## the aqueous equilibrium [Co(H2O)6]²⁺ ⇌ [Co(OH)(H2O)5]⁺ + H⁺
ωB97M-V/C-PCM//B3LYP-D4 with no outer waters and a literature proton hydration energy results
remark: the same calculation in ωB97M-V/SMD missed its lab check
−log Ka at 25 °C: 6.7

## acid–base equilibrium [MoCl(H2O)5]²⁺ ⇌ H⁺ + [MoCl(OH)(H2O)4]⁺ in aqueous medium
PBE0-D3(BJ)/SMD//B3LYP-D4 with 12 explicit outer waters results
remark: the same calculation in ωB97M-V/SMD missed its lab check; the method's mean absolute error on like measurements is 2.2 log units
−log Ka at 25 °C: 3.2